r2SCAN predicts that a (110)-oriented surface of tetragonal BaO<sub>2</sub> (I4/mmm) (d<sub>slab</sub> = 8.0 Å) (remark: doubtful: the cell, or its vacuum, may be too small for this result) has an electron affinity of 0.47 eV.
r2SCAN gives a (001) film of ZrGeO4 (about 10 Å thick, with Se for the outermost O) an electron affinity of 4.44 eV.
PBE gives a (100)-oriented surface of ordered Ga<sub>0.5</sub>Al<sub>0.5</sub>N (Pmn2<sub>1</sub>) (d<sub>slab</sub> = 7.9 Å) an electron affinity of 3.61 eV.
HSE06@PBE gives a (11-20)-oriented surface of Cd<sub>2</sub>MgSeTe<sub>2</sub> (P3m1) (d<sub>slab</sub> = 6.8 Å) an electron affinity of 3.68 eV.
revPBE gives a (11-20)-oriented surface of ZnZrO<sub>3</sub> (R3c) (d<sub>slab</sub> = 10.6 Å) an electron affinity of 2.97 eV.
PBE gives a (010)-oriented surface of HfSiO<sub>4</sub> (Cmmm) (d<sub>slab</sub> = 6.6 Å) an electron affinity of 5.21 eV.
HSE06 predicts that the (11-20) surface of KLuF4 (R-3m) (3.9 Å film) has an electron affinity of 1.23 eV.
HSE06 gives a (11-20)-oriented surface of K<sub>4</sub>ZnP<sub>2</sub> (R-3m) (d<sub>slab</sub> = 11.3 Å) an electron affinity of 1.88 eV.
HSE06 predicts that a (001)-oriented surface of diamond-cubic Ge (4.3 Å slab, dangling bonds saturated with H) has an electron affinity of 3.05 eV.
PBE+D3(BJ) gives a (110)-oriented surface of LiPN<sub>2</sub> (I-42d) (d<sub>slab</sub> = 6.4 Å) an electron affinity of 2.96 eV.
PBEsol predicts that the (100) surface of HfTiO4 (Pmn21) (7.8 Å film) has an electron affinity of 3.50 eV.
r2SCAN gives a (010)-oriented surface of TaVO<sub>5</sub> (P2<sub>1</sub>/m) (d<sub>slab</sub> = 3.7 Å) an electron affinity of 4.94 eV.